We ran r2SCAN meta-GGA on Ni2In-type MnNiGe and found that its density of states within about 0.2 eV of the Fermi level is 0.562 states/eV per atom, its spin polarisation near the Fermi level is -45.68 % and its largest spin moment on one atom is 3.606 μB. We ran DFT (PBE) on RuCo3Si4 (ruthenium cobalt silicide) (R3) (+1.5% biaxial strain in the (10-10) plane) and found that its density of states within about 0.2 eV of the Fermi level is 0.495 states/eV per atom, its spin polarisation near the Fermi level is -56.68 % and its largest spin moment on one atom is 0.325 μB. We ran r²SCAN+rVV10 on B2 RuTa and found that its density of states within about 0.2 eV of the Fermi level is 1.462 states/eV per atom and its mean Fermi velocity is 3.485 10⁵ m/s. We ran SCAN on PtZnSeTe (P4/mmm) and found that its density of states within about 0.2 eV of the Fermi level is 0.297 states/eV per atom and its mean Fermi velocity is 10.97 10⁵ m/s. When TaReSe4 (tantalum rhenium selenide) (P-6m2) (at 1 GPa) is calculated with DFT (PBEsol), the density of states within about 0.2 eV of the Fermi level is 0.774 states/eV per atom. We ran DFT-LDA on CoAu2Ag (Pmm2) (+0.5% biaxial strain in the (001) plane) and found that its density of states within about 0.2 eV of the Fermi level is 1.169 states/eV per atom, its mean Fermi velocity is 2.543 10⁵ m/s, its spin polarisation near the Fermi level is -72.81 % and its largest spin moment on one atom is 1.766 μB. We ran DFT-LDA on thallium monoselenide (F-43m) and found that its density of states within about 0.2 eV of the Fermi level is 0.587 states/eV per atom, its mean Fermi velocity is 4.801 10⁵ m/s and its energy relative to the I4/mcm structure is 194.1 meV/atom. We ran DFT (PBE) on SbIn (C2/m) (on the lattice of AgIn) and found that its density of states within about 0.2 eV of the Fermi level is 0.496 states/eV per atom, its mean Fermi velocity is 13.68 10⁵ m/s, its Drude plasma energy (mean over directions) is 11.58 eV and its resistivity times mean free path, ρλ (mean over directions) is 5.687 10⁻¹⁶ Ω m². We ran DFT (PBEsol) on intermetallic FeCo3 (Cmmm) and found that its density of states within about 0.2 eV of the Fermi level is 1.057 states/eV per atom, its mean Fermi velocity is 2.917 10⁵ m/s, its spin polarisation near the Fermi level is -55.71 % and its largest spin moment on one atom is 2.437 μB. We ran DFT (PBE) on PbZn2PSb (P4mm) (remark: doubtful) and found that its density of states within about 0.2 eV of the Fermi level is 0.401 states/eV per atom. When intermetallic Ca3Ga (Fm-3m) is calculated with DFT-LDA, the density of states within about 0.2 eV of the Fermi level is 0.730 states/eV per atom and the mean Fermi velocity is 3.857 10⁵ m/s. When CuSnO2 (P4mm) is calculated with PBE+D3(BJ), the density of states within about 0.2 eV of the Fermi level is 0.393 states/eV per atom and the mean Fermi velocity is 3.505 10⁵ m/s. We ran DFT (PBE) on Fe3Co2Mn (P-3m1) (on the lattice of Fe3Co2Pt) and found that its density of states within about 0.2 eV of the Fermi level is 0.733 states/eV per atom, its spin polarisation near the Fermi level is 1.67 % and its largest spin moment on one atom is 2.731 μB. We ran r²SCAN+rVV10 on Ti4Al2CN (P-3m1) and found that its density of states within about 0.2 eV of the Fermi level is 0.426 states/eV per atom. When intermetallic MnFeCo2Ni4 (Pmm2) (+0.5% biaxial strain in the (010) plane) is calculated with DFT (PBE), the density of states within about 0.2 eV of the Fermi level is 0.901 states/eV per atom, the spin polarisation near the Fermi level is -33.14 %, the largest spin moment on one atom is 3.258 μB, the energy relative to the unstrained cell is 0.373 meV/atom and the mean in-plane stress, positive in tension is 1.075 GPa. When RuCu (P-6m2) is calculated with rSCAN, the density of states within about 0.2 eV of the Fermi level is 1.208 states/eV per atom and the mean Fermi velocity is 3.757 10⁵ m/s. We ran DFT (PBEsol) on L11 CuPt (on the lattice of RhPt) and found that its density of states within about 0.2 eV of the Fermi level is 0.436 states/eV per atom and its mean Fermi velocity is 7.381 10⁵ m/s. When HfTaSi2 (hafnium tantalum silicide) (P4/mmm) is calculated with r²SCAN+rVV10, the density of states within about 0.2 eV of the Fermi level is 0.473 states/eV per atom and the mean Fermi velocity is 5.420 10⁵ m/s. We ran DFT (PBE) on intermetallic AgIn (P-6m2) and found that its density of states within about 0.2 eV of the Fermi level is 0.307 states/eV per atom and its mean Fermi velocity is 11.22 10⁵ m/s. We ran WC on SbTe (Fm-3m) (remark: doubtful) and found that its density of states within about 0.2 eV of the Fermi level is 0.673 states/eV per atom and its mean Fermi velocity is 13.20 10⁵ m/s. We ran DFT-LDA on ZrPtNi2Si4 (zirconium platinum nickel silicide) (Pm) (+4.5% shear strain between [010] and [001]) and found that its density of states within about 0.2 eV of the Fermi level is 0.396 states/eV per atom. We ran WC on SrPbRu2O6 (strontium lead ruthenium oxide) (I-42m) (-1% biaxial strain in the (110) plane) and found that its density of states within about 0.2 eV of the Fermi level is 0.614 states/eV per atom, its spin polarisation near the Fermi level is -23.33 % and its largest spin moment on one atom is 0.887 μB. We ran DFT (PBE) on Ga4O (gallium oxide) (P-43m) and found that its density of states within about 0.2 eV of the Fermi level is 0.621 states/eV per atom. We ran DFT-LDA on intermetallic AlCoPtNi (Pmmm) (-2% uniaxial strain along [001]) and found that its density of states within about 0.2 eV of the Fermi level is 1.089 states/eV per atom, its mean Fermi velocity is 2.427 10⁵ m/s, its spin polarisation near the Fermi level is -39.75 % and its largest spin moment on one atom is 1.046 μB. We ran r2SCAN meta-GGA on Cu2Re2PAs (P4mm) (on the lattice of Cu2Mn2PAs) and found that its density of states within about 0.2 eV of the Fermi level is 0.454 states/eV per atom and its largest spin moment on one atom is 0.865 μB. When bismuth monotelluride (R-3m) is calculated with r2SCAN meta-GGA, the density of states within about 0.2 eV of the Fermi level is 0.657 states/eV per atom. We ran DFT (PBEsol) on barium disilicide (P6/mmm) (at 2 GPa) and found that its density of states within about 0.2 eV of the Fermi level is 0.549 states/eV per atom. When δ-zirconium dihydride is calculated with DFT (PBEsol), the density of states within about 0.2 eV of the Fermi level is 0.457 states/eV per atom and the mean Fermi velocity is 2.612 10⁵ m/s. When SnMgSe2 (tin magnesium selenide) (P4mm) (at 3 GPa) is calculated with DFT-LDA, the density of states within about 0.2 eV of the Fermi level is 0.189 states/eV per atom and the mean Fermi velocity is 4.978 10⁵ m/s. When hcp Cu (P63/mmc) (+1.2% biaxial strain in the (11-20) plane) is calculated with DFT (PBEsol), the density of states within about 0.2 eV of the Fermi level is 0.326 states/eV per atom, the mean Fermi velocity is 9.616 10⁵ m/s and the mean in-plane stress, positive in tension is 3.053 GPa. When TiWAgCu (P4mm) is calculated with DFT (PBEsol), the density of states within about 0.2 eV of the Fermi level is 0.992 states/eV per atom and the mean Fermi velocity is 2.667 10⁵ m/s. When SbBP2 (P3m1) is calculated with DFT (PBE), the density of states within about 0.2 eV of the Fermi level is 0.345 states/eV per atom and the mean Fermi velocity is 4.308 10⁵ m/s.